one-shot HSE06 on r²SCAN+rVV10 orbitals and geometries gives a freestanding (-111)-oriented monoclinic HfO2 (P21/c) thin film with a thickness of 5 cation layers (with 4 × (O replaced by NH) on each face per 44 Å² cell) (remark: not checked against measurements; sensitive to the arrangement of H; the k-mesh can miss a band edge) an ionisation energy (mean of both faces) of 5.41 eV, an electron affinity (mean of both faces) of 0.83 eV and a calculated band gap (counting any surface states) of 4.6 eV.
r²SCAN+rVV10 predicts that an unsupported (110) nanosheet comprising 6 cationic layers of t-Hf0.5Zr0.5O2 (P42/nmc) (indexed on a 3.6 × 3.6 × 5.2 Å cell, Hf and Zr in alternate planes, at +3% biaxial strain, bare, held to its symmetry) (remark: not checked against measurements; keeps its phase only while its symmetry is held; the k-mesh can miss a band edge) has an ionisation energy (mean of both faces) of 7.04 eV, an electron affinity (mean of both faces) of 3.53 eV and a calculated band gap (counting any surface states) of 3.5 eV.
one-shot HSE06 on r²SCAN+rVV10 orbitals and geometries predicts that a freestanding (111)-oriented monoclinic ZrO2 (P21/c) thin film with a thickness of 2 cation layers (bare) (remark: this method missed its lab check; the k-mesh can miss a band edge) has an ionisation energy (from the bulk band edge, mean of both faces) of 7.94 eV.